Computed values

## heavily aluminum-doped Si3Ge (P-4m2) with 12.5% germanium-site substitution (1.5×10²¹ cm⁻³), ordered alloy, periodically repeated neutral dopants, lattice constants fixed at the undoped r2SCAN values, no SOC
HSE06 on r²SCAN geometries results
remark: this method missed its lab check
theoretical dopant-induced band-gap change ΔEg between host-derived band edges: -0.076 eV

## Al-substituted SiGe (F-43m, 0.926% Al occupancy on the Si site, 2.2×10²⁰ cm⁻³), ordered alloy, periodically repeated neutral dopants, lattice constants fixed at the undoped r2SCAN values, no SOC
LAK on r²SCAN geometries results
remark: the same calculation in HSE06 missed its lab check
theoretical dopant-induced band-gap change ΔEg between host-derived band edges: -0.026 eV

## InAs:Ge (F-43m, [Ge] = 1.1×10²¹ cm⁻³, 6.25% of the In sublattice), ordered neutral dopants, r2SCAN+rVV10 lattice parameters of the pristine host, spin-orbit coupling neglected
r2SCAN meta-GGA results
remark: the same calculation in HSE06 missed its lab check; the doped cell's gap is inverted
theoretical dopant-induced band-gap change ΔEg between host-derived band edges: -0.200 eV

## Ge (Fd-3m) doped with 1.56 at.% substitutional Al (6.8×10²⁰ cm⁻³), neutral dopants arranged periodically, fixed undoped r2SCAN cell, without spin-orbit interaction, Ec evaluated at L
HSE06 on r²SCAN geometries results
remark: this method missed its lab check; the band edge that is followed isn't the host's outermost in this method
theoretical dopant-induced band-gap change ΔEg between host-derived band edges: -0.032 eV

## β-phase Ga2O3 (C2/m) at a doping level of 3.2×10²¹ cm⁻³ (Sc substituting for 8.33% of the Ga atoms), dopants: neutral and periodic, site neighbors: 6 O, lattice: undoped r2SCAN, SOC: off
HSE06 on r²SCAN geometries results
remark: this method missed its lab check
theoretical dopant-induced band-gap change ΔEg between host-derived band edges: 0.306 eV

## In2O3:Ge (Ia-3, [Ge] = 9.5×10²⁰ cm⁻³, 3.12% of In sites), neutral impurity under periodic boundary conditions, site surrounded by 6 O, site-symmetry group -3, cell held at the undoped r2SCAN lattice, without spin-orbit coupling
HSE06 on r²SCAN geometries results
remark: this method missed its lab check; another form is close in energy, and other methods may prefer it
theoretical dopant-induced band-gap change ΔEg between host-derived band edges: -0.188 eV

## C-substituted SiGe (F-43m, 3.12% C occupancy on the Ge site, 7.3×10²⁰ cm⁻³), ordered alloy, periodically repeated neutral dopants, lattice constants fixed at the undoped r2SCAN values, no SOC
LAK on r²SCAN geometries results
remark: the same calculation in HSE06 missed its lab check; other states lie between the host-like edges
theoretical dopant-induced band-gap change ΔEg between host-derived band edges: -0.034 eV

## O-site-doped InGaZnO4 (R3m, H/(H + O) = 1.56 at.%, N_H = 7.7×10²⁰ cm⁻³), crystal with Ga and Zn in separate layers, periodic array of neutral dopants, site beside 1 Ga and 3 Zn, at the undoped r2SCAN lattice, no spin-orbit coupling
TASK on r²SCAN geometries results
remark: the same calculation in HSE06 missed its lab check
theoretical dopant-induced band-gap change ΔEg between host-derived band edges: 0.103 eV

## Te-substituted InAs (F-43m, 3.12% Te occupancy on the As site, 5.6×10²⁰ cm⁻³), ordered neutral dopants, r2SCAN+rVV10 lattice parameters of the pristine host, spin-orbit coupling neglected
LAK on r²SCAN geometries results
remark: the same calculation in HSE06 missed its lab check
theoretical dopant-induced band-gap change ΔEg between host-derived band edges: 0.028 eV

## Bi-substituted SiGe (F-43m, 3.12% Bi occupancy on the Si site, 7.3×10²⁰ cm⁻³), ordered alloy, periodically repeated neutral dopants, lattice constants fixed at the undoped r2SCAN values, no SOC
HSE06 on r²SCAN geometries results
remark: this method missed its lab check
theoretical dopant-induced band-gap change ΔEg between host-derived band edges: -0.074 eV

## Bi-substituted SiGe (F-43m, 3.12% Bi occupancy on the Ge site, 7.3×10²⁰ cm⁻³), ordered alloy, periodically repeated neutral dopants, lattice constants fixed at the undoped r2SCAN values, no SOC
LAK on r²SCAN geometries results
remark: the same calculation in HSE06 missed its lab check
theoretical dopant-induced band-gap change ΔEg between host-derived band edges: -0.063 eV

## Bi-substituted GaAs (F-43m, 3.12% Bi occupancy on the As site, 6.9×10²⁰ cm⁻³), periodically repeated neutral dopants, lattice constants fixed at the undoped r2SCAN values, no SOC
HSE06 on r²SCAN geometries results
remark: this method missed its lab check
theoretical dopant-induced band-gap change ΔEg between host-derived band edges: -0.072 eV

## P-4m2 phase of Si3Ge with tin substituted for 6.25% of its germanium atoms (7.5×10²⁰ dopants per cm³), ordered alloy, periodically repeated neutral dopants, lattice constants fixed at the undoped r2SCAN values, no SOC
HSE06 on r²SCAN geometries results
remark: this method missed its lab check
theoretical dopant-induced band-gap change ΔEg between host-derived band edges: -0.032 eV

## InAs (F-43m) with Zn on 3.12% of the In sites (5.6×10²⁰ cm⁻³), periodic array of neutral dopants, at the undoped r2SCAN+rVV10 lattice, no spin-orbit coupling
r2SCAN meta-GGA results
remark: the same calculation in HSE06 missed its lab check
theoretical dopant-induced band-gap change ΔEg between host-derived band edges: 0.005 eV

## β-phase Ga2O3 (C2/m) at a doping level of 1.6×10²¹ cm⁻³ (La substituting for 4.17% of the Ga atoms), dopants: neutral and periodic, site neighbors: 6 O, lattice: undoped r2SCAN, site symmetry: m, SOC: off
TASK on r²SCAN geometries results
remark: the same calculation in HSE06 missed its lab check; other states lie between the host-like edges
theoretical dopant-induced band-gap change ΔEg between host-derived band edges: 0.163 eV

## 4H-SiC (P63mc) with Sb on 6.25% of the Si sites (3.0×10²¹ cm⁻³), periodic array of neutral dopants, site beside 4 C (quasi-cubic), at the undoped r2SCAN lattice, site symmetry 3m, no spin-orbit coupling
HSE06 on r²SCAN geometries results
remark: this method missed its lab check; another form is close in energy, and other methods may prefer it
theoretical dopant-induced band-gap change ΔEg between host-derived band edges: -0.172 eV